The (001) facet of barium tungstate [P2_1/m, monoclinic] (14.6 Å thick) was studied in DFT-HSE06, where its electron affinity (EA) equals 2.9 eV. Within DFT-r2SCAN, ThP2S6 [P4_2/m, tetragonal] is found to have a unit-cell edge length a of 7.017 angstrom, a lattice parameter c of 9.936 angstrom, a D_calc of 3.302 g cm⁻³, a mean distance to the closest neighbouring atom of 2.110 angstrom and a min. internuclear distance of 2.010 angstrom. Within DFT-r2SCAN, Se substituting for Te (next to 2 Hg and 2 Mg) in MgHg2Te3 [Cm] (1 in 18) is found to have a unit-cell edge length a of 7.959 angstrom, a cell parameter along the b axis of 13.78 angstrom, a lattice parameter c of 7.555 angstrom, an average distance from the dopant site to its 4 nearest neighbors of 2.676 angstrom and a change in cell volume per atom of -1.182 %. The (001) surface of Au6Ag2Zn3 [C2/m] (10.3 Å film) was studied in DFT-HSE06, where its calculated energy band gap equals 0.0 eV. A Cd-for-Sn substitution in CaZnSn [F-43m, cubic] (sublattice concentration 1/8) was studied in vdW-DF2 (remark: doubtful: it includes the strain energy of another functional's geometry), where its substitution energy E_sub equals 0.5 eV. Within PET-OMAD-S (machine-learned potential), the (101) facet of InGa2Te4 [I-42m, tetragonal] (16.3 Å thick) is found to have a surface formation energy of 0.2 J m⁻². RbCaVI4Cl2 [C2, monoclinic] was studied in PET-OMat-S (machine-learned potential), where its average volume per atom equals 41 Å3/atom. LiBaP [P6_3/mmc, hexagonal] was studied in MS2 (remark: doubtful: it includes the strain energy of another functional's geometry), where its formation energy equals -1.0 eV/atom.